Formula, Symmetry, System, Theory, Remark, Result
"layered hexagonal phase of AlN with a lanthanum cation fraction of 16.7%, constrained to stay flat", -, "clamped to the wurtzite phase's (0001) plane at 0% biaxial strain, one quasi-random Al40La8N48 cell", DFT (r2SCAN), the same calculation in HSE06 missed its lab check, theoretical band gap (counting any defect levels) 2.2 eV
rhombohedral InGaZnO₄ (R3m) with Sb substituting for 11.1% of the Ga (1.4×10²¹ dopants per cm³), -, "crystal with Ga and Zn in separate layers, periodic array of neutral dopants, at the undoped r2SCAN lattice, no spin-orbit coupling", HSE06 on r²SCAN geometries, not checked against measurements; one dopant per cell can't show mixed charge states, number of free carriers per dopant in the host's bands 0.00
a-InGaZnO₄, -, "O atom (bonded to 2 In and 1 Zn; 3.93 Å from the defect) at an O vacancy (charge +2; the missing O was bonded to 3 In; nearest metals In at 2.1 Å, In at 2.2 Å, In at 2.2 Å, Zn at 3.0 Å and In at 3.2 Å)", LAK on r²SCAN geometries, such values missed their lab check; a learned potential made the glass, quadrupole coupling C_Q of ¹⁷O 2.43 MHz
Σ29 (423)[11-2] symmetric tilt grain boundary in bcc W, -, -, PBEsol + spin-orbit coupling + Landauer transport, the same calculation in r2SCAN missed its lab check, specific resistance 1.63 fΩ m²; mean electron reflection probability 56.0 %; Landauer conductance per area 0.3437 ×10¹⁵ S/m²
the aqueous oxidation of the Ga-P bond of Ga(OH)2(H2O)-PH2 (a cluster model of GaP) by H2O2, -, "3 further explicit waters, etchant at 1 mol/L, multistep oxidation", B3LYP-D4/C-PCM, "this method missed its lab check; the metal has fewer neighbors than in many solids, so may react far more easily than its film; the metal may hold too few waters; ωB97M-V's barriers on metals are below measured ones", Gibbs energy rise at 25 °C (between the two points that set ωB97M-V's barrier) 93.6 kJ/mol
wurtzite AlN, P6₃mc, "N-H pair (Nᵢ–Hᵢ), charge 0, C1 symmetry, atom: the defect's N, with 1 H, 1 N and 2 Al as neighbours", DFT (r2SCAN), -, "on-site force constant (stiffest axis, with all other atoms held) 47.0 eV/Å²; on-site force constant (middle axis, with all other atoms held) 42.9 eV/Å²; on-site force constant (softest axis, with all other atoms held) 19.9 eV/Å²"
gas-phase reaction WF6 + HOSiH2OSiH2OH → W(OSiH2OSiH2OH)F5 + HF, -, second reactant: a molecular model of a pair of neighbouring silanols; surface modeled: silica, r²SCAN-D4//ωB97X-D3(BJ), "not checked against measurements; a proton relay through the neighboring OH wasn't searched, and can be far lower", "activation enthalpy at 298 K (from separated reactants, singlet path) 40.2 kJ/mol"
ordered Si₀.₅Ge₀.₅, F4̄3m, "Ge primary knock-on atom (PKA), bonded to 4 Si, 144-atom cell at 0 K, kicked along [0.17 -1 0.01], 48° from pointing at a bonded neighbour, on a line that passes 1.6 Å from the Si atom 4.3 Å ahead", r²SCAN molecular dynamics, -, greatest kinetic energy of any other atom (after a recoil of 18.8 eV) 2.3 eV; greatest kinetic energy of any other atom (after a recoil of 20.6 eV) 3.4 eV